DFT results

With HSE, we obtain for Pb2V3O9 (P1) a max abs(m) in V atomic spheres of 0.72 Bohr magnetons.